{"compound": "Ni13Ir3", "space_group": "Amm2", "method": "DFT-r2SCAN", "ρ [g/cm³]": 12.21, "ΔE vs. competing phases [meV per atom]": 27, "cohesive energy Ec [eV per atom]": 5.10, "D(EF) [per eV per atom]": 1.18}
{"compound": "La28Pd11Pt", "space_group": "Cm", "system": "dilute Pt solute", "method": "DFT-r2SCAN", "impurity solution enthalpy [eV]": -2.82, "E_sol(dopant) at the solubility limit [eV]": 0.00, "ΔV per solute atom [Å^3]": -0.3, "vacancy–solute binding energy Eb [eV]": -0.10}
{"compound": "BaMg2O3", "space_group": "Cmc21", "method": "DFT-HSE06", "theoretical direct band gap [eV]": 5.14, "theoretical band gap in the presence of spin-orbit coupling [eV]": 5.04, "ρ [g/cm³]": 4.30, "ΔE vs. competing phases [meV per atom]": 76}
{"compound": "(20-1) La3Pt4Ga7 surface", "space_group": "C2/m", "method": "r2SCAN+rVV10", "γ_surf [J/m²]": 1.32}
{"compound": "BaSrHfSnO6", "space_group": "F-43m", "method": "r2SCAN+rVV10", "total magnetic moment per atom [μB per atom]": 0.00}
{"compound": "YBi3O6", "space_group": "R-3", "method": "DFT-HSE06", "theoretical band gap [eV]": 3.51}
{"compound": "(001) BaSnCl2F2 surface", "space_group": "P4mm", "method": "DFT-r2SCAN", "remark": "perhaps lowered by a distortion", "γ_surf [J/m²]": 0.23}
{"compound": "Lu2OsIr3", "space_group": "P63/mmc", "method": "r2SCAN, from the Fermi surface", "mean plasma frequency [eV]": 3.65}